Simulation summary

With r2SCAN+rVV10, we obtain for a free-standing wurtzite (P6_3mc) GaN(0001) slab with 4 cation layers (2×2 slab model with a 35 Å² cross section, F⁻/H⁺ added to the positive/negative side, 3 per side) (remark: not checked against measurements) a cation interlayer distance d_1,2, counted from the positive polar face of 2.593 angstrom, a cation interlayer distance d_2,3, counted from the positive polar face of 2.594 angstrom and a cation interlayer distance d_3,4, counted from the positive polar face of 2.598 angstrom.